Calculated properties

Crystal & Symmetry & Case & Method & N(E) within ~0.4 eV of E_F [states/eV per atom] \\
\hline
Ti₃B₄ & C2/m, No. 12 & indium dopant on a titanium site (7-fold site), 1 in 15 & DFT-LDA & 0.379 \\
Mg₂RhAl₃ & R-3m, No. 166 & cobalt dopant on a rhodium site, 1 in 4 & r2SCAN meta-GGA & 0.359 \\